crystal	symmetry	case	method	remark	result
TaW2Mo2C5	#156	P3m1 site ordering, fraction of unlike pairs = 20%	PBE	doubtful: it includes the strain energy of another functional's geometry	total energy with respect to the P3m1 configuration with 7% unlike-atom pairs 0.397 meV/atom
YSc2AlN4	#139	-	PBEsol	doubtful: the gap is so narrow that the bands may be inverted	electron band mass 0.22 mₑ
SiGa	#194	-	LDA	-	ρ_calc 4.717 g/cm3; mean NN distance 2.589 Å; cell parameter a 3.784 Å; lattice constant c 5.554 Å; smallest separation between any gallium atom and another atom 2.589 Å
ordered Hf0.5Zr0.5Si2	#22	-	PET-OMAD-S (machine-learned potential)	without LO-TO splitting	top zone-centre optical mode 354 cm^-1
Bi2InN3	#139	-	PET-OMAD-S (machine-learned potential)	-	volume per atom 15.6 Å^3/atom
MnFe2Pd4Pt5	#25	-	SevenNet-l3i5 (machine-learned potential)	-	K_0 193 GPa
Cu2InGaO4	#164	ε_biax = -2% in the (10-10) plane	PBEsol+U+D3	-	theoretical direct gap E_g,dir 1.437 eV
NiSe	#216	using the CuSe cell parameters	PET-OMat-S (machine-learned potential)	-	K_0 49 GPa